According to DD-PBE0 on HSE06 geometries, titanium on the silicon site in 4H-SiC (P6<sub>3</sub>mc, hexagonal) (4H polytype, charge -1, spin 1/2, on the quasi-cubic site of Si, about C1 symmetry, nucleus: Si with 4 C at 1.83 to 1.90 Å, 3.13 Å from the atom with the most spin) (remark: not fully relaxed; sensitive to the k-mesh) has a spin-up minus spin-down electron count in the atom's Voronoi cell of 0.009 electrons. At the r2SCAN level, wurtzite AlN containing 33.3 at.% lutetium relative to total cations (film orientation (0001), +2% biaxial strain, Al<sub>32</sub>Lu<sub>16</sub>N<sub>48</sub> simulation cell, one quasi-random structure) (remark: not checked against measurements) shows an ε<sub>11</sub>^S (static, ⊥ c) of 9.67 and an ε<sub>33</sub>^S (static) of 13.48. According to transition-state theory on HSE06-D3(BJ)//r2SCAN+rVV10, the reaction Cl* + H* → HCl(g) (recombinative desorption) at neighbouring atoms of two dimers in one row (Ge-Cl and Ge-H) on otherwise clean germanium(001)-2×1 with one boron atom bonded to the first atom as its dimer partner (2.56 nm² surface cell) (remark: r2SCAN+rVV10 missed its lab check on barriers; the products lie above the transition state) has a log10(k/s⁻¹) at 300 °C of -1.4, a log10(k/s⁻¹) at 400 °C of 0.8 and a log10(k/s⁻¹) at 500 °C of 2.4. According to r2SCAN-D4/SMD//B3LYP-D4, the aqueous hydrolysis of [B(OH)<sub>3</sub>-F]⁻ at its B–F bond with the help of HF (3 extra explicit H2O, [etchant] = 1 M, dissociative mechanism) (remark: this method missed its lab check) has a Gibbs energy of activation at 25 °C taken as the largest increase from the reactants or any preceding minimum of 36.1 kJ mol⁻¹ and a log₁₀(k<sub>TST</sub>/s⁻¹) per bond (25 °C, [etchant] = 1 M) of 6.5. According to CCSD(T)//PBE0-D3(BJ), the gas-phase reaction Ge(NMe2)2 → GeH(NMe2) + MeN=CH2 (remark: not checked against measurements) has an enthalpy of activation at 298 K (one step) of 155.5 kJ mol⁻¹. At the r2SCAN+rVV10 level, a C atom (in C8H10ORu; bonded to 3 H and C) of reacted RuCpEt(CO)2 (split into C8H10ORu (on Ru) and CO (on Ru)) on uncovered (0001) face of ruthenium (adsorbed at a surface density of 0.99 × 10¹⁴ per cm²) (remark: other products may be lower) shows a shortest C-H bond distance of 1.09 Å, a longest C–H bond length of 1.10 Å, a d(C–C) of 1.52 Å and a vertical position with respect to the top non-H surface atom prior to adsorption of 3.8 Å. According to r2SCAN + Landauer transport, Mo at the Σ11 (113)[1-10] symmetric tilt grain boundary in fcc Cu (substituting for Cu, 3.14 solute atoms per nm²) (remark: this method missed its lab check on pure metals' clean boundaries; what a magnetic solute adds depends strongly on the functional; the functionals differ on the solute's moment; may not be converged) has an excess specific resistance relative to the clean boundary of 0.801 fΩ m², a Sharvin-corrected specific resistance of 0.866 fΩ m², a 1 − T̄ (T̄ = mean electron transmission probability) of 49.5 % and a Landauer conductance per unit area of 0.5716 ×10¹⁵ S/m². According to HSE06, osmium on the zirconium site in monoclinic ZrO<sub>2</sub> (P2<sub>1</sub>/c, monoclinic) (spin state with total moment 1 μB for defect charge -1 and 0 μB for defect charge -2) has an offset ΔQ of the potential energy curve minima for charge states -1 and -2 of 4.10 amu^½ Å and a peak atomic displacement for the -1/-2 charge-state pair of 0.26 Å. At the DD-RSH-CAM level, interstitial Ru in CaF2 (Fm-3m) (remark: a lower state may be missing; a further charge may be stable; this method missed its lab check) shows a lower limit of the stable charge states of -4 e. According to r2SCAN+rVV10, HCl on a (2×1)-O overlayer at threefold hollows on Mo(110), θ_O = 1/2 ML (adsorbed without dissociation, 0.89/nm²) (remark: not checked against measurements; at best metastable, as a reacted form is lower in r2SCAN+rVV10) has an adsorption energy E<sub>ads</sub> (negative = exothermic) of -0.42 eV. According to PBEsol, polar orthorhombic (Pca21) Hf<sub>0.5</sub>Zr<sub>0.5</sub>O<sub>2</sub> with Sc on 6.25% of the cation sites and compensating vacancies on 1.56% of the O sites (film orientation (111), +3% biaxial strain, Hf<sub>15</sub>Zr<sub>15</sub>Sc<sub>2</sub>O<sub>63</sub> simulation cell, one quasi-random structure) (remark: not checked against measurements) has a direction-averaged clamped-strain static permittivity of 31.6, a static dielectric constant perpendicular to the film plane at constant strain of 30.2, a mean high-frequency relative permittivity of 5.25, a clamped static relative permittivity along a (long axis) of 22.9, a strain-clamped static dielectric constant ε<sub>bb</sub> of 32.8 and an ε<sub>c</sub> at fixed strain (static, polar axis) of 39.0. At the r2SCAN+rVV10//rev-vdW-DF2 level, AlH(N(CH<sub>3</sub>)<sub>3</sub>) on the Al/Co termination of CoAl(110) (remark: the same calculation in rev-vdW-DF2 missed its lab check; the slab's lower magnetic state isn't used) shows a formation energy relative to Al(s), CH<sub>4</sub>(g), NH<sub>3</sub>(g) and H<sub>2</sub>(g) of 0.05 eV. According to r2SCAN-D4//PBE0-D3(BJ), the gas-phase reaction Fe(CO)4(PMe3) → Fe(CO)4 + PMe3 (remark: this method missed its lab check; a ground state's spin is unsure) has a bond strength as the dissociation enthalpy at T = 298 K of 226.4 kJ mol⁻¹. According to PBEsol, Zr-doped o-HfO<sub>2</sub> (Pca2₁) at 25% of the cation sites, with the dopants layered in successive adjacent cation planes perpendicular to a (Hf<sub>24</sub>Zr<sub>8</sub>O<sub>64</sub> supercell, zero stress) (remark: not checked against measurements) has a Hill bulk modulus, B<sub>H</sub> of 218 GPa and a shear modulus (Voigt–Reuss–Hill average) of 112 GPa. At the harmonic transition-state theory on optB88-vdW//rev-vdW-DF2 level, the reaction Ni(CH2CHCH2)(Cp)* → Ni(CH2CHCH2)* + (Cp)* on Ni/Si-terminated NiSi(111) precovered with 13.0 Si per nm² (surface cell area 1.16 nm²) (remark: the same calculation in rev-vdW-DF2 missed its lab check on clean surfaces' barriers; DFT didn't follow the whole path) shows a lg(k<sub>fwd</sub>/s⁻¹) at 200 °C of 6.3, a lg(k<sub>fwd</sub>/s⁻¹) at 300 °C of 7.6, a lg(k<sub>fwd</sub>/s⁻¹) at 400 °C of 8.5, a log₁₀(k_−1/s⁻¹), reverse step, per site with θ = 1 for each reacting adsorbate, T = 300 °C of -9.6 and a log10 of the reactive sticking probability at 300 °C of -4.2. According to r2SCAN+rVV10, an inhibitor layer of bis(dimethylamino)dimethylsilane (bound by SiMe2(NMe2)2 + H* → SiC4H12N* + C2H7N) on disordered RuO2 layer on Ru(0001), with 3.8 OH per nm² (a model of ruthenium's native oxide) (1.57 nm² cell) (remark: this method missed its lab check on layers' densities and losses; one patch of a glass that a learned potential made) has a ΔE per molecule added, θ = 0 → 0.6 nm⁻² of -1.59 eV. At the RPBE on rescaled r2SCAN geometries level, a freestanding 1.83-nm-thick (111)-oriented thin film of cubic TiN (Fm-3m, cubic) (15-atomic-layer slab with two Ti-terminated surfaces) (remark: not checked against measurements) shows an energy per atom relative to the bulk crystal at 0 K (excess atoms referenced to Ti metal) of 0.101 eV atom⁻¹ and a surface energy per nominal area at 0 K (excess atoms referenced to Ti metal) of 1.53 J m⁻². At the optB88-vdW//rev-vdW-DF2 level, the elementary step CH<sub>2</sub>C* + * → CH<sub>2</sub>* + C* on Ir(211) (remark: the same calculation in rev-vdW-DF2 missed its lab check) shows an E<sub>TS</sub> − E<sub>IS</sub>, with the adsorbed reactant as initial state of 1.62 eV. According to HSE06 on r2SCAN geometries, an O atom (bonded to 1 In and 2 Ga; 2.77 Å from the defect) at an O vacancy holding two H (charge +2; as one H on metal and a hydroxyl; the missing O was bonded to 2 In, 1 Ga and 1 Zn; nearest metals In at 2.0 Å, In at 2.2 Å, Ga at 2.2 Å, Zn at 2.9 Å and Ga at 3.4 Å) in amorphous mixed oxide of indium, gallium and zinc in the atomic proportions 3:1:2 (remark: such values missed their lab check; a learned potential made the glass) has a NQCC C_Q for ¹⁷O of 5.50 MHz. At the RPBE on rescaled r2SCAN geometries level, brittle cleavage parallel to the (311) crystallographic plane of cubic CoSi<sub>2</sub> (Fm-3m, cubic) (C1 fluorite lattice, split at a 0.40 Å interlayer gap into cobalt-terminated and silicon-terminated halves) (remark: not checked against measurements; may be of another magnetic state) shows an ideal work of separation to form two surfaces relaxed with (1×1) periodicity of 3.54 J m⁻², an unrelaxed cleavage energy (total for both faces) of 3.90 J m⁻² and a peak cohesive stress in unrelaxed cleavage, approximated by the stress at r2SCAN's peak-stress opening of 26.2 GPa. At the detailed balance with unit sticking on r2SCAN+rVV10//rev-vdW-DF2 level, CH<sub>3</sub>I on Al/Ni-terminated NiAl(110) (remark: the same calculation in rev-vdW-DF2 missed its lab check on binding energies) shows a log₁₀ of the desorption rate coefficient in s⁻¹ at 200 °C of 9.3, a log₁₀ of the desorption rate coefficient in s⁻¹ at 300 °C of 10.2 and a log₁₀ of the desorption rate coefficient in s⁻¹ at 400 °C of 10.7. According to binary-encounter-Bethe (BEB) theory on Hartree-Fock orbitals with an ωB97M-V threshold, gaseous AlCl2(SH) (name: dichloro(sulfanyl)aluminium) (remark: not checked against measurements) has a maximum total electron-impact ionization cross section of 12.2 Å² and a peak position of the electron-impact ionization cross section of 66 eV. According to rev-vdW-DF2, a single P-for-Al substitution in the uppermost atomic plane of Al(111) has a height h of P above the top atoms of the bare surface of -0.05 Å, a deviation of the phosphorus atom from the regular lattice position of 0.80 Å, a nearest-neighbor P–Al distance of 2.41 Å, an atoms-in-molecules (AIM) charge of phosphorus of -1.80 e and a maximum host-atom displacement Δr<sub>max</sub> of 0.28 Å. According to r2SCAN, the H2O/2OH defect from one additional water molecule in a-InGaZnO<sub>4</sub> (270 K/ps quench) (charge 0, as two hydroxyls, with O bonded to Zn at 2.12 Å, In at 2.20 Å, In at 2.26 Å, and O bonded to Zn at 1.92 Å, In at 2.10 Å) (remark: a learned potential made the glass) has a highest harmonic frequency from a partial Hessian of the defect atoms only of 3741 cm^-1 and an average Bader charge of those O atoms of -1.29 e. At the r2SCAN+rVV10 with PBEsol's Born charges and ε∞ level, perovskite LaScO3 ((001) film at -1% biaxial strain, space group P21/m, pseudocubic axes a ≤ b, single domain at 0 K and fixed strain) (remark: not checked against measurements) shows an out-of-plane ε<sub>r</sub> between E = −1 and +1 MV/cm of 30.5, a change in out-of-plane polarization from 0 to 1 MV/cm of 2.61 μC/cm² and an energy-storage density W at 1 MV/cm normal to the film of 1.30 J/cm³. According to HSE06-D3(BJ)//r2SCAN+rVV10, the reaction Ga(PMe3)* + 3 F* → Ga vacancy + GaF3(PMe3)(g) at a top Ga atom (originally bonded to 3 F and 2 O) on F-terminated β-Ga<sub>2</sub>O<sub>3</sub>(010) (11.6 F/nm²) (1.37 nm² surface cell) (remark: not checked against measurements; the surface is metastable, as it has a lower form) has an E<sub>des</sub> of the etch product of 5.10 eV. According to PBE0-D3(BJ)//ωB97X-D3(BJ), Co(OAc)<sub>2</sub>(g) dissociating to Co(OAc)(g) and OAc(g) (remark: not checked against measurements) has an energy required to break the bond at T = 0 K of 4.73 eV. At the r2SCAN+rVV10 level, a shorted FeCAP made of (001)-oriented Pca21 Hf<sub>0.5</sub>Zr<sub>0.5</sub>O<sub>2</sub> and (111)-oriented, titanium-terminated TiN electrodes (8 cation planes thick, ordered alloy, rock-salt TiN strained to fit the film, abrupt single-domain model, polarization counted from cubic fluorite, with Ti in place of all the outermost cations at its top interface, polarized toward the top interface, planes counted from the interface that the polarization points away from) (remark: not checked against measurements; the film became distorted at an interface) shows an average cation charge from Bader analysis in cation layer 1 of 2.19 e, an average cation charge from Bader analysis in cation layer 2 of 2.67 e, an average cation charge from Bader analysis in cation layer 3 of 2.67 e, an average cation charge from Bader analysis in cation layer 4 of 2.67 e, an average cation charge from Bader analysis in cation layer 5 of 2.67 e and an average cation charge from Bader analysis in cation layer 6 of 2.66 e. According to harmonic transition-state theory on RPBE//rev-vdW-DF2, bond cleavage in CH<sub>3</sub>CHCH<sub>2</sub>* yielding CH<sub>2</sub>CHCH<sub>2</sub>* and H* on the Co/Si-terminated (100) facet of CoSi decorated with Si adatoms at 15.4 nm⁻² (surface cell area 1.17 nm²) (remark: the surface itself rearranges; the layer rearranges into a higher form than its reference, and a lower one may exist; the barrier may be too high, as the path starts above the reactants' lowest state) has a log₁₀(k_−1/s⁻¹), reverse step, per site with θ = 1 for each reacting adsorbate, T = 300 °C of 2.9. At the HSE06 level, a complex of hydrogen at an interstitial site and hydrogen at an interstitial site in hexagonal BN (at the measured lattice, charge -1, spin 1/2, about C2h symmetry, nucleus: N with 3 B at 1.43 to 1.50 Å, 2.14 Å from the atom with the most spin, mean of 2 alike) (remark: this charge is never the stable one) shows a ¹⁴N A-tensor eigenvalue of smallest magnitude of 1.03 MHz, an intermediate-magnitude principal value of the ¹⁴N hyperfine tensor of -1.44 MHz, a largest-magnitude principal value of the ¹⁴N hyperfine tensor of -1.67 MHz and a core-polarization correction to the ¹⁴N Fermi-contact hyperfine coupling of -0.29 MHz. According to HSE06, a Ga atom (bonded to 1 H at 1.56 Å and 3 N at 1.97 to 1.99 Å; 0.8 Å into the GaN from the interface at the Ga face (0001) of GaN) in a stack of HfO<sub>2</sub> film on the GaN(0001) substrate (remark: one small model of the interface) has an IAO atomic charge of gallium in the electronic ground state of 0.67 e. At the r2SCAN+rVV10 level, benzene adsorbed on a free monolayer of MoS2 (adsorbed without dissociation, 0.72/nm²) shows a d<sub>min</sub>(C_ads···S_surf), nonbonded of 3.46 Å.